tetragonal InCoTiHf (space group No. 99), (110) slab, 8.4 Å film by DFT-PBEsol → net spin moment 0.00 Bohr magnetons per atom
hexagonal Rh6In3B2Sn2 (space group No. 189) by optB88-vdW → near-Fermi-level density of states (DOS, window half-width ≈ 0.4 eV) 0.356 states/eV per atom
MgLa2PtO6 (space group P21/c), (010) surface, 8.5 Å film by EV93 → ionisation energy 4.50 eV
NbNaK2Se4, (100)-oriented film, about 12 Å thick (on the ordered crystal's own axes), with Te for the outermost Se by DFT-r2SCAN → ionisation energy 5.91 eV
triclinic Ga10Mg2B3N3P12 (space group No. 1), close pair by DFT-PBEsol → calculated max. energy gap near EF 0.480 eV, calculated energy of the lowest unoccupied state relative to the highest occupied state 0.000 eV
VFe2Pt6 (space group Fmmm) by MACE-MPA-0 (machine-learned potential) → Hill-averaged shear modulus GH 93.43 GPa, E_Hill 247.6 GPa, highest Gamma-point phonon wavenumber of the calculated cell 263.4 cm-1, polycrystalline Poisson's ratio ν (Hill average) 0.325, longitudinal wave velocity of the polycrystalline aggregate 4.617 km s⁻¹, transverse elastic wave velocity in the polycrystal 2.351 km s⁻¹
orthorhombic Zn6Ni4SrBa (space group No. 38) by DFT-r2SCAN → mean bond length at the Ba site for 21-fold coordination 3.499 Å
trigonal Sn8InCuAu6 (space group No. 164), point defect Bi_Sn (site 2 of 4), 1 in 24 by DFT-r2SCAN → ΔE_sub 0.33 eV
thortveitite-type scandium pyrogermanate, point defect Pb_Sc, 25% Pb by DFT-r2SCAN → unit-cell parameter a 6.767 Å, unit-cell parameter b 8.723 Å, c-axis length 4.914 Å, ⟨dNN⟩ (dopant site, 6-fold coordination) 2.345 Å, per-atom volume change ΔV/V0 3.381 %
triclinic AlAu8Pd2 (space group No. 2), point defect Va_Au⁰ (site 1 of 4), 33-atom cell, from the pure elements by DFT-PBEsol → formation enthalpy 0.89 eV
SnSi8C (space group R3m), (11-20) surface, 5.6 Å film by HISS (remark: doubtful: it includes the strain energy of another functional's geometry) → γ_surf 1.00 J m-2
tetragonal Na2H4AlO4Cl (space group No. 129), point defect Va_Na⁰, 48-atom cell by DFT-PBEsol → total magnetic moment per cell 1 μB, maximum local spin moment 0.061 μB
tetragonal SnAg8 (space group No. 139) by PET-OMat-S (machine-learned potential) → C44 31.26 GPa, polycrystalline Poisson's ratio ν (Hill average) 0.394, longitudinal wave velocity of the polycrystalline aggregate 3.310 km s⁻¹, transverse elastic wave velocity in the polycrystal 1.387 km s⁻¹, Debye temperature from elastic constants 176.6 K
hexagonal platinum (space group No. 194), (0001) slab, 11.5 Å film by DFT-PBEsol → near-Fermi-level density of states (DOS, window half-width ≈ 0.4 eV) 1.658 states/eV per atom
monoclinic VNiO4 (space group No. 15) by optB88-vdW+U → maximum local spin moment 1.134 μB
Y2Co3RhB4C2 (space group C222) by DFT-r2SCAN → volume per atom 11.0 A^3/atom
rhombohedral vanadium(III) oxide, (10-11) slab, 4.0 Å film by DFT-HSE06 → net spin moment 0.40 Bohr magnetons per atom
NaBaAgSnSe4 (space group I-4), Sr substituting for Na, 1 in 4 by DFT-r2SCAN → unit-cell parameter a 7.509 Å, c-axis length 8.379 Å, ⟨dNN⟩ (dopant site, 4-fold coordination) 3.088 Å, per-atom volume change ΔV/V0 1.000 %
tetragonal Ni5Co4Fe4 (space group No. 87) by PET-OMat-S (machine-learned potential) → lowest Γ-point phonon frequency excluding acoustic modes (imaginary reported as negative) 109.0 cm-1
monoclinic GaAlSc8Y2N12 (space group No. 8) by r2SCAN+rVV10 (remark: doubtful) → conduction-band effective mass 0.30 m0
La3Ir7Rh2 (space group R-3m) by HSE12 → calculated E_gap 0.00 eV
tetragonal Al4Ga3ZnLa2 (space group No. 115), point defect Sn_Ga (5-fold site), 1 in 12 by DFT-r2SCAN → near-Fermi-level density of states (DOS, window half-width ≈ 0.4 eV) 0.361 states/eV per atom
Ca2Sb2O7 (space group Imma), Se substituting for O (2-fold site), 1 in 28 by DFT-HSE06 → calculated max. energy gap near EF 2.803 eV, calculated energy of the lowest unoccupied state relative to the highest occupied state 2.803 eV; vs measured: undoped Ca2Sb2O7 (Imma): band gap = 4.02 eV
tetragonal Rh4TiHf5 (space group No. 123), (110) slab, 9.2 Å film by DFT-r2SCAN → mean nearest-neighbor separation 2.710 Å, film thickness measured between the outermost atomic centers 7.068 Å, shortest interatomic contact 2.598 Å